Simulation summary

According to PBEsol, silicon-site phosphorus in β-Si$_3$N$_4$ (charge -3, P relaxed off the site, like an interstitial beside a vacancy) has an on-site force constant of P along the softest direction of 9.7 eV/Å², an on-site force constant of P along the intermediate principal axis of 17.0 eV/Å² and an on-site force constant of P along the stiffest direction of 25.7 eV/Å².